When Ni3Pd (space group P63/mmc) is calculated with PBEsol, the D(E) averaged from about 0.2 eV below to about 0.2 eV above EF is 1.923 states/eV per atom, the spin polarization near EF is -82.71 %, the G_Hill is 69.92 GPa, the Hill Young's modulus EH is 189.5 GPa, the C11 is 327.4 GPa and the C12 is 171.0 GPa.